When a defect pair of yttrium substituting for hafnium and a silicon-on-hafnium antisite defect in hafnium silicate (HfSiO4) (I41/amd) (charge -1, atom: Si with 5 O at 1.72 to 1.98 Å and 1 Si at 2.59 Å, part of the defect) is calculated with r2SCAN, the Bader charge of Si (ground state) is 3.18 e and the change in the Bader charge of Si (from the perfect crystal) is -0.01 e.